Calculated properties

Mg2Ni3P (P63/mmc) by r2SCAN meta-GGA → ωp 3.08 eV, root mean square (RMS) electron velocity on the Fermi surface 2.75 ×10⁵ m/s, resistivity–mean free path product (ρλ) 16.6 ×10⁻¹⁶ Ω m², minimum unscreened plasma frequency 2.57 eV, maximum plasma energy ħω_p 3.92 eV, ρλ product along the best axis 10.3 ×10⁻¹⁶ Ω m²